First-principles data

interstitial C near the interface of SiO2 with the polar 4H-SiC faces, (0001) and (000-1), d = 4.2 Å on the 4H-SiC side of interface 1 with SiO2, Si face (0001), bonding 1C+2Si (q = +2), 1C+3Si (q = -2); HSE06 (remark: one site in one model; this method missed its lab check); isotropic C-13 HFC of the atom with the most spin, q = +1 50.1 MHz